DFT results

| Crystal | Space group | Case | Method | Remark | Result |
|---|---|---|---|---|---|
| BiPdO₃ | C2/c, no. 15 | - | r²SCAN+U+rVV10 | - | theoretical E_g (direct) 0.88 eV |
| MnNi₃Al₂ | P4/mmm, no. 123 | - | r²SCAN | the magnetic order is undecided | net spin moment 0.00 Bohr magnetons per atom |
| Be₂CON₂ | Cmc2₁, no. 36 | - | r²SCAN+rVV10 | - | theoretical E_g 4.45 eV |
| MoAgAsS (101̄6) | P6₃mc, no. 186 | - | r²SCAN+rVV10 | may be polar | surface energy γ 1.32 J/m^2 |
| Ba₂Nb₅O₉ (100) | P4/mmm, no. 123 | - | r²SCAN | - | surface energy γ 1.33 J/m^2 |
| BiAuO(SO₄) | C2/c, no. 15 | - | r²SCAN+rVV10 | - | theoretical E_g (direct) 3.00 eV |
| MgSnO | Pmmm, no. 47 | - | r²SCAN+rVV10 | - | net spin moment 0.00 Bohr magnetons per atom |
| Ti5Co2CuC5 | P4/mmm | - | r²SCAN | - | D_calc 5.78 g cm⁻³; E_hull (compound itself excluded from the hull) 96 meV atom⁻¹; cohesive energy 6.41 eV per atom; density of states at the Fermi energy 0.15 per eV per atom |
| KAsN2 | I-42d | - | r²SCAN | - | D_calc 4.08 g cm⁻³; cohesive energy 3.35 eV per atom |
| Lu2Ni9Al | Cmmm | (011) surface | r²SCAN | - | surface energy γ 2.23 J/m^2 |
| Sc₃Se₃S | P2₁/m, no. 11 | - | r²SCAN+rVV10 | - | D_calc 4.39 g cm⁻³; E_hull (compound itself excluded from the hull) 63 meV atom⁻¹; cohesive energy 5.39 eV per atom; density of states at the Fermi energy 0.33 per eV per atom |
| CaNiO₂ | C2/c, no. 15 | - | r²SCAN+U | - | average volume per atom 11.2 Å³ per atom |
| MnCo₃Ga₄ | I4/mmm, no. 139 | - | r²SCAN | - | formation energy -0.12 eV per atom |
| Tl₅Si₂ | P2/m, no. 10 | without spin polarization | r²SCAN | - | average volume per atom 27.5 Å³ per atom |
| Cd₂AuGaS₄ | I4̄2m, no. 121 | - | derived from AFQMC on cohesion (with the RPA's size correction) | - | cohesive energy gain due to electron correlation 1.38 eV per atom |
| KP₃I₄ | P2₁/c, no. 14 | - | r²SCAN+rVV10 | - | average volume per atom 35.4 Å³ per atom |